Computed values

DFT (r2SCAN) gives interstitial hydrogen in amorphous InGaZnO4 quenched at 3 K/ps (in charge state +1, bonded as H–O(Ga)(Zn)2 with O–Ga 1.88 Å and O–Zn 2.09, 2.39 Å, next O 2.02 Å from H) (remark: a learned potential made the glass; this method's wavenumbers just missed their lab check) an ω(O-H), harmonic stretch of 3568 cm⁻¹, an interatomic distance of the O–H bond of 0.974 Å and a H Bader charge of 0.61 e.
DFT (r2SCAN) gives H interstitial in 5:1:3 (In:Ga:Zn) amorphous In-Ga-Zn oxide (charge +1, H bonded to an O whose In neighbours lie at 2.09 and 2.15 Å, next O at 1.69 Å from the H) (remark: a learned potential made the glass; this method's wavenumbers just missed their lab check) an ω(O-H), harmonic stretch of 2996 cm⁻¹, an interatomic distance of the O–H bond of 1.002 Å and a H Bader charge of 0.62 e.
DFT (r2SCAN) gives interstitial H in non-crystalline Ga2O3 (charge +1, H bonded to an O whose Ga neighbours lie at 1.89 and 1.92 Å, next O at 2.11 Å from the H) (remark: a learned potential made the glass; this method's wavenumbers just missed their lab check) an ω(O-H), harmonic stretch of 3599 cm⁻¹, an interatomic distance of the O–H bond of 0.973 Å and a H Bader charge of 0.61 e.
DFT (r2SCAN) predicts that H interstitial in 10:1:1 (In:Ga:Zn) amorphous In-Ga-Zn oxide (charge -1, H bonded to an O whose In neighbours lie at 2.08 and 2.21 Å, next O at 1.83 Å from the H) (remark: a learned potential made the glass; this method's wavenumbers just missed their lab check) has an ω(O-H), harmonic stretch of 3366 cm⁻¹, an interatomic distance of the O–H bond of 0.983 Å and a H Bader charge of 0.60 e.
DFT (r2SCAN) predicts that interstitial H in amorphous In-Ga-Zn oxide (In:Ga:Zn = 3:1:1) (charge +1, as a hydroxyl whose O is bonded to In at 2.18 Å, In at 2.21 Å, In at 2.44 Å, with the next O 1.65 Å from H) (remark: a learned potential made the glass; this method's wavenumbers just missed their lab check) has an ω(O-H), harmonic stretch of 3086 cm⁻¹, an interatomic distance of the O–H bond of 0.994 Å and a H Bader charge of 0.59 e.
DFT (r2SCAN) gives H interstitial in amorphous Ga-Zn-O (Ga:Zn = 1:2) (charge -1, hydroxyl O bonded to Zn at 2.06, 2.08 and 2.08 Å, next O at 2.71 Å from H) (remark: a learned potential made the glass; this method's wavenumbers just missed their lab check) an ω(O-H), harmonic stretch of 3644 cm⁻¹, an interatomic distance of the O–H bond of 0.968 Å and a H Bader charge of 0.54 e.
DFT (r2SCAN) gives H interstitial in 5:1:6 (In:Ga:Zn) amorphous In-Ga-Zn oxide (in charge state +1, bonded as H–O(Zn)(In)2 with O–Zn 2.01 Å and O–In 2.21, 2.22 Å, next O 1.92 Å from H) (remark: a learned potential made the glass; this method's wavenumbers just missed their lab check) an ω(O-H), harmonic stretch of 3372 cm⁻¹, an interatomic distance of the O–H bond of 0.984 Å and a H Bader charge of 0.61 e.
DFT (r2SCAN) gives H interstitial in 2:1:2 (In:Ga:Zn) amorphous In-Ga-Zn oxide (in charge state -1, bonded as H–O(Ga)(In)2 with O–Ga 1.99 Å and O–In 2.25, 2.30 Å, next O 1.49 Å from H) (remark: a learned potential made the glass; this method's wavenumbers just missed their lab check) an ω(O-H), harmonic stretch of 2536 cm⁻¹, an interatomic distance of the O–H bond of 1.025 Å and a H Bader charge of 0.64 e.
DFT (r2SCAN) predicts that H interstitial in amorphous Ga-Zn-O (Ga:Zn = 5:1) (charge +1, H bonded to an O whose Ga neighbours lie at 1.83 and 2.06 Å, next O at 2.08 Å from the H) (remark: a learned potential made the glass; this method's wavenumbers just missed their lab check) has an ω(O-H), harmonic stretch of 3596 cm⁻¹, an interatomic distance of the O–H bond of 0.973 Å and a H Bader charge of 0.61 e.
DFT (r2SCAN) predicts that interstitial H in amorphous In-Ga oxide (In:Ga = 3:1) (charge -1, as a hydroxyl whose O is bonded to In at 2.25 Å, In at 2.28 Å, In at 2.36 Å, with the next O 1.56 Å from H) (remark: a learned potential made the glass; this method's wavenumbers just missed their lab check) has an ω(O-H), harmonic stretch of 2762 cm⁻¹, an interatomic distance of the O–H bond of 1.013 Å and a H Bader charge of 0.61 e.
DFT (r2SCAN) predicts that H interstitial in 2:2:1 (In:Ga:Zn) amorphous In-Ga-Zn oxide (in charge state -1, bonded as H–O(Zn)(In)2 with O–Zn 2.01 Å and O–In 2.25, 2.27 Å, next O 1.82 Å from H) (remark: a learned potential made the glass; this method's wavenumbers just missed their lab check) has an ω(O-H), harmonic stretch of 3289 cm⁻¹, an interatomic distance of the O–H bond of 0.989 Å and a H Bader charge of 0.63 e.
DFT (r2SCAN) predicts that H interstitial in amorphous In-Ga-O (In:Ga = 1:5) (charge state -1, OH group bound to Ga (1.84 Å) and In (2.10 Å) through O, H···O distance to the next O 1.68 Å) (remark: a learned potential made the glass; this method's wavenumbers just missed their lab check) has an ω(O-H), harmonic stretch of 3277 cm⁻¹, an interatomic distance of the O–H bond of 0.987 Å and a H Bader charge of 0.62 e.